DFT results

formula  symmetry  case  functional  remark  result  experiment
molybdenum boron carbide (Mo$_2$BC)  Cmcm, orthorhombic  (100)-oriented surface, 7.7 Å thick layer  hybrid DFT (HSE06)  -  work function 4.27 eV  -
CuGaSiO4  I212121  neutral Cu vacancy, 28-atom cell  PBEsol+DMFT  -  largest lasting moment of a d shell in the paramagnet 0.002 μB; largest instantaneous moment of a d shell 0.146 μB  -
Lu$_2$MnSe$_4$  I4$_1$/amd, tetragonal  -  DFT (r2SCAN)  -  largest spin moment on one atom 4.381 μB  -
PdGa3  -  (100) film, about 8 Å thick, with Cd for the outermost Ga  DFT-PBEsol  -  work function 4.26 eV  -
MgSe$_8$Zr$_4$  C2/m, monoclinic  sulfur atom occupying a selenium lattice site (SSe) (site 1 of 3), 1 out of 16  PET-OMAD-S (machine-learned potential)  -  substitution energy -0.41 eV  -
(100) AgN₂NaO₄ surface  Fdd2  d_slab = 9.6 Å  hybrid DFT (HSE06)  -  electron affinity 2.82 eV  -
Ba$_2$GaPt$_3$  Pmm2, orthorhombic  neutral platinum vacancy defect (VPt) (next to 3 Pt), 24-atom supercell, referenced to the pure elements  DFT (r2SCAN)  -  formation energy 0.96 eV  -
Ga$_3$InP$_3$Sb (11-20)  P3m1, trigonal  10.1 Å thick layer  DFT (LDA)  -  electron affinity 4.15 eV  -
GaRu$_2$Sc$_4$Zn  R-3m, rhombohedral  tin atom occupying a zinc lattice site (SnZn), 1 out of 4  DFT (r2SCAN)  -  substitution energy -0.18 eV  -
As$_3$Ga$_4$In$_2$P$_3$  P-4m2, tetragonal  neutral phosphorus interstitial ($\mathrm{P_{i}}$), periodic cell with 24 atoms  hybrid DFT (HSE06)  -  theoretical widest gap near the Fermi level 0.209 eV; theoretical gap between filled and empty levels 0.000 eV  -
La3NbO7  Pnma  Y substituting for La (6-fold site), 1 in 12  DFT (r2SCAN)  -  theoretical widest gap near the Fermi level 3.346 eV; theoretical gap between filled and empty levels 3.346 eV  undoped La3NbO7 (phase not stated): band gap = 3.9 eV (powder)
Ga6AlAsSb6  Imm2  neutral Al-on-Sb antisite (site 3 of 3), 28-atom cell, from the pure elements  DFT (r2SCAN)  doubtful  formation energy 2.00 eV  -
Mg6Si2N  Fm-3m  (111) surface, 14.6 Å film  BEEF-vdW  -  surface energy 0.81 J/m2  -
LaNNi$_2$Sb (100)  Cmcm, orthorhombic  5.6 Å thick layer  PET-OMat-S (machine-learned potential)  -  surface energy 1.16 J/m2  -
Cu$_4$Ge$_2$Ti$_3$  P31m, trigonal  neutral germanium antisite on the copper site (GeCu) (12-fold site), periodic cell with 27 atoms  r2SCAN+rVV10  -  density of states within about 0.4 eV of the Fermi level 0.544 states/eV per atom  -
CrAg8  I4/mmm  -  DFT-PBEsol  -  elastic constant C13 104.1 GPa; elastic constant C33 142.7 GPa; elastic constant C44 56.26 GPa; largest spin moment on one atom 3.870 μB; Poisson's ratio (Hill average) 0.362; longitudinal speed of sound in a polycrystal 4.011 km/s  -
Cu$_4$K$_3$NaS$_4$  C2/m, monoclinic  -  hybrid DFT (HSE06)  -  volume 21.1 Å³/atom  -
FrGaS$_2$  C2/c, monoclinic  -  PET-MAD-S 1.6+D3(BJ) (machine-learned potential)  -  volume 32.2 Å³/atom  -
high-pressure clinoenstatite (MgSiO3)  C2/c  Fe substituting for Si, 25% Fe  hybrid DFT (HSE06)  -  theoretical widest gap near the Fermi level 2.267 eV; theoretical gap between filled and empty levels 2.267 eV; net spin moment of the cell 4 μB; largest spin moment on one atom 3.224 μB  undoped MgSiO3 (enstatite, Pbca): band gap = 8.8 eV (300 K, normal-incidence specular reflectance)
BeNaP (11-20)  P-6m2, hexagonal  14.6 Å thick layer  SCAN  doubtful: it includes the strain energy of another functional's geometry  surface energy 1.00 J/m2  -
LaRhSi2  P21/m  (010) surface, 8.2 Å film  DFT-PBEsol  -  surface energy 1.40 J/m2  -
ScPb2BiO6  P21/c  neutral Sc-on-Pb antisite, 40-atom cell, from the pure elements  DFT (r2SCAN)  doubtful: the cell isn't fully relaxed  formation energy -4.92 eV  -
AgAu$_2$CuSn$_2$ (010)  Cmme, orthorhombic  19.9 Å thick layer  hybrid DFT (HSE06)  -  density of states within about 0.2 eV of the Fermi level 0.322 states/eV per atom  -
Ba$_5$Sb$_4$ (001)  Cmce, orthorhombic  18.0 Å thick layer  DFT (LDA)  -  electron affinity 1.47 eV  -
Bi$_2$Ca$_{15}$Sr$_3$Te$_{16}$  P1, triclinic  distant dopant pair  SCAN  doubtful: the moment doesn't fit the electron count, so bands are partly filled on this k-mesh  net spin moment of the cell 1.5 μB; largest spin moment on one atom 0.316 μB  -
K$_3$S$_4$W (001)  I-43m, cubic  11.4 Å thick layer  DFT (r2SCAN)  -  surface energy 0.26 J/m2  -
TiV$_2$  -  slab cut parallel to the (10-10) plane, thickness of about 13 Å, with substitution of the outermost V by Nb  HSEsol  -  work function 3.97 eV  -
Sr3CaY2O6  Cm  -  DFT (r2SCAN)  -  density of states within about 0.4 eV of the Fermi level 0.215 states/eV per atom; energy of mixing from Ca2YO3 and Sr2YO3 in the P-3m1 structure 10.83 meV/atom  -
InTi$_3$ (110)  Fm-3m, cubic  4.6 Å thick layer  v2-sregTM  doubtful: the cells may differ in a second way, such as a distortion that only some of them made, so their differences needn't come from the stated change  density of states within about 0.2 eV of the Fermi level 1.525 states/eV per atom; spin polarisation near the Fermi level -0.64 %; largest spin moment on one atom 0.075 μB  -
MgPbSe$_3$Sn  P3m1, trigonal  bismuth atom occupying a tin lattice site (BiSn), 1 out of 4  DFT (LDA)  -  theoretical gap between filled and empty levels 0.000 eV  -
AuCu$_4$La  F-43m, cubic  silver atom occupying a gold lattice site (AgAu), 1 out of 4  DFT-PBEsol  -  substitution energy 0.61 eV  -
VGe2O6  C2/c  (001) surface, 7.8 Å film  DFT (r2SCAN)  -  magnetic moment 0.11 μB/atom  -